NbPdZn2 (Fm-3m) by r²SCAN => calculated band gap 0.0 eV
Cu2MnGeO4 (Pmn21) by r²SCAN+U => density 5.41 g/cm³, energy above competing phases 103 meV/atom
BeWB (No. 63) by r²SCAN => volume 10 Å³ per atom
Sc₂S₅ (No. 5) by r²SCAN+rVV10 => formation energy -1.4 eV per atom
LiFe4N4 (P21/m), (001) surface by r²SCAN => work function 2.1 eV
MoSrSiO₆ (No. 2) by r²SCAN => density 3.79 g/cm³, energy above competing phases 46 meV/atom, cohesive energy 6.05 eV/atom
CrFeBa₂O₅ (No. 194) by r²SCAN+U => formation energy -2.5 eV per atom
CuGa2Si2 (P-3m1) by r²SCAN => formation energy 0.0 eV per atom
Sn₂Al₂CuP₅ (No. 1) by r²SCAN+rVV10 => net magnetic moment 0.0 μB per atom
Cu2HfRuS5 (P63/mmc) by r²SCAN+rVV10 => net magnetic moment 0.0 μB per atom
Ti₂ZnBaN₄ (No. 129) by r²SCAN => net magnetic moment 0.0 μB per atom
ReZrSi (No. 62) by r²SCAN => calculated band gap 0.0 eV